Computed values

Compound; Space group; Method; Result
Y₃RhIr₂Ga₂Sn; No. 38; r2SCAN; states at Fermi level with spin-orbit coupling 0.57 per eV per atom
Y₄Ni₃Au; No. 25; r2SCAN; states at Fermi level with spin-orbit coupling 0.68 per eV per atom
FeIr₅; No. 10; r2SCAN; "states at Fermi level with spin-orbit coupling 0.76 per eV per atom; cohesive energy with spin-orbit coupling 6.17 eV/atom"
Ba₃Bi₂F; No. 63; r2SCAN+rVV10; states at Fermi level with spin-orbit coupling 0.26 per eV per atom
V3PtBe8; P3m1; r2SCAN; "states at Fermi level with spin-orbit coupling 0.34 per eV per atom; cohesive energy with spin-orbit coupling 4.51 eV/atom"
La₆FeBi₂; No. 225; r2SCAN+rVV10; states at Fermi level with spin-orbit coupling 0.59 per eV per atom
iridium monoboride (IrB); No. 63; r2SCAN; "states at Fermi level with spin-orbit coupling 0.11 per eV per atom; cohesive energy with spin-orbit coupling 6.52 eV/atom"
Y₂Pt₄ZnGe₃; No. 115; r2SCAN; states at Fermi level with spin-orbit coupling 0.46 per eV per atom